Calculated properties

ωB97M-V//ωB97X-D3(BJ) gives dissociative electron ionisation of isolated Re(NH₂) (products: Re, NH₂⁺, 2 e⁻) (remark: not checked against measurements) a thermodynamic energy threshold E_thr at 0 K of 13.75 eV.

r2SCAN-D4//ωB97X-D3(BJ) predicts that the gas-phase dissociative electron attachment e⁻ + AlMe2Br → AlMe2 + Br⁻ (remark: not checked against measurements) has a thermodynamic energy threshold E_thr at 0 K of 1.20 eV.

ωB97M-V//ωB97X-D3(BJ) gives the gas-phase ion-pair formation e⁻ + HfH(NMe2) → Hf(NMe2)⁺ + H⁻ + e⁻ (remark: not checked against measurements; the spin-orbit correction may lower a closed shell slightly too much) a thermodynamic energy threshold E_thr at 0 K of 8.03 eV.

r2SCAN-D4//ωB97X-D3(BJ) predicts that the gas-phase dissociative ionization e⁻ + CoMe(CO)2 → Co(CO)2⁺ + CH3 + 2 e⁻ (remark: not checked against measurements) has a thermodynamic energy threshold E_thr at 0 K of 9.12 eV.